Simulation summary

crystal; symmetry; case; theory; remark; result
rhombohedral Al₃YO₆; R3; -; MACE-MPA-0 (machine-learned potential); -; V/N 9.9 Å^3/atom
BaSrRuSnO6; I-4; -; PBE; -; V/N 13.6 Å^3/atom
tungstenite (WS₂); P6₃/mmc; -2.25% uniaxial strain along [11-20]; SevenNet-l3i5+D3(BJ) (machine-learned potential); -; lowest q = 0 optical phonon frequency ν_opt (minus sign if imaginary) 19.59 cm^-1
orthorhombic AlGaInP₃; Imm2; -2% biaxial strain in the (001) plane; GFN1-xTB (tight binding); -; V/N 22.7 Å^3/atom
hexagonal Ga₂Cu₄O₇; P6₃/mmc; -; PBEsol; -; "density ρ 5.952 g/cm3; ⟨dNN⟩ 1.925 Å; a-axis lattice constant 3.142 Å; c lattice constant 33.00 Å; mean distance d_avg of the 4 nearest atoms from the Cu site 1.940 Å"
cubic VPbO₃; -; -; PW91; doubtful; magnetic moment per atom 0.18 μB per atom
monoclinic NbTa₂TiC₄; P2/m; -0.75% biaxial strain in the (001) plane; r2SCAN; -; "density of states within about 0.2 eV of the Fermi energy 0.320 states/eV per atom; energy relative to the unstrained structure 2.481 meV atom⁻¹; avg. in-plane stress (+ = tension) -4.842 GPa"
tetragonal TeSe; P4/mmm; -2.25% uniaxial strain along [110]; PBEsol+SOC; -; "density of states within about 0.2 eV of the Fermi energy 0.539 states/eV per atom; average electron speed at the Fermi level 13.40 10⁵ m/s; σ_uniaxial (tensile > 0) -2.344 GPa"
NbTi2O6; C222; -; r2SCAN; -; "density of states within about 0.2 eV of the Fermi energy 0.373 states/eV per atom; degree of spin polarisation around EF 92.48 %; maximum local spin moment 0.358 Bohr magnetons"
trigonal AlGa₂As₃; P3m1; +3% biaxial strain in the (0001) plane; GFN1-xTB (tight binding); -; V/N 24.2 Å^3/atom
monoclinic As₂SiWO₈; Pm; -; rev-vdW-DF2; -; formation energy from the elements -1.82 eV/atom
hexagonal Ru₆ZrSi₆; P6/mmm; on the lattice of ZrCo6Si6; r2SCAN; -; density of states within about 0.4 eV of the Fermi energy 0.676 states/eV per atom
PtSe₂; -; atomically thin sheet, +1% biaxial strain in its plane; PBE; -; "energy relative to the unstrained structure 2.230 meV atom⁻¹; mean in-plane stress (σxx + σyy)/2 (negative in compression) 0.890 N/m"
orthorhombic TlHgTe; Pnma; -; PBEsol; -; calculated Eg 0.00 eV
Sb4O3S3; C2; -; MACE-MPA-0+D3(BJ) (machine-learned potential); without LO-TO splitting; highest-frequency Γ mode without LO–TO splitting 575 cm^-1
tetragonal ZrSi₅N₈; I4̄; +0.8% uniaxial strain along [100]; PBE; -; "energy relative to the unstrained structure -0.250 meV atom⁻¹; σ_uniaxial (tensile > 0) -0.660 GPa"